Computed values

Compound, Space group, System, Theory, Result
Hf2Ge, No. 140, (101) face, DFT (r2SCAN), E_vac − EF 3.49 eV
weberite-type La3TaO7, Cmcm, -, hybrid DFT (HSE06), electronic dielectric constant 4.18; lowest Γ-point optical vibrational wavenumber -52 cm-1; maximum zone-center phonon frequency with LO-TO splitting 861 cm-1
Ca3UO6, No. 148, -, hybrid DFT (HSE06), calculated Eg^dir 4.16 eV; calculated band gap in the presence of spin-orbit coupling 3.80 eV
Ni3Ga7, Im-3m, -, DFT (PBEsol), calculated bandgap energy 0.00 eV
Ta4FeGe, No. 124, -, DFT (r2SCAN), shear modulus 119 GPa; modulus of elasticity in tension 301 GPa
GaSiO3, P1, "gap: HSE06, wavelength: 248, thickness: 500", DFT (r2SCAN), calculated Kane energy at the minimum direct band gap 3.47 eV
Li2CdTiO4, No. 13, -, r2SCANh, electronic dielectric constant 4.41; lowest Γ-point optical vibrational wavenumber 67 cm-1; maximum zone-center phonon frequency with LO-TO splitting 771 cm-1
Ag2GeS3, No. 9, -, "PBEsol, with the gap widened to HSE06's", electronic dielectric constant with a scissor shift to the HSE06 band gap 6.6; ε_static (Eg widened to the HSE06 value) 10.1